DD-RSH-CAM predicts that a P_{i} center in HfO2 (Pca2_1, orthorhombic) (remark: a lower state may be missing; an unsure finite-size correction; this method missed its lab check) has a transition level above valence band (+5/+3) of 3.35 eV and a transition level below conduction band (+5/+3) of 3.75 eV.

PBE0-D3(BJ)/SMD//B3LYP-D4 predicts that Si-H bond cleavage in Si(OSiH3)2(SiH3)-H (cluster model of Si native oxide) by aqueous HF2⁻ (1 M etchant, 3 more waters treated explicitly, associative channel, distinct from the lowest-lying path found) (remark: this method missed its lab check; rough, as a constrained structure stands in for a saddle) has a Gibbs energy barrier at 25 °C (largest rise from the reactants or any minimum reached first) of 107.0 kJ/mol.

HSE06 gives a B_{i} center in alpha-Al2O3 (R-3c, rhombohedral) (remark: this charge state isn't settled) a distance from the B atom to its nearest neighbour, O (charge +3) of 1.38 Å, a distance from the B atom to its nearest neighbour, O (charge +1) of 1.54 Å and a distance from the B atom to its nearest neighbour, O (charge -3) of 1.51 Å.

ωB97M-V//ωB97X-D3(BJ) predicts that the gas-phase addition Ta((CH3)3CN)(N(CH3)2)3 + H2 → TaH((CH3)3CNH)(N(CH3)2)3 (remark: not checked against measurements) has an activation enthalpy at 298 K (from separated reactants, singlet path) of 115.5 kJ/mol.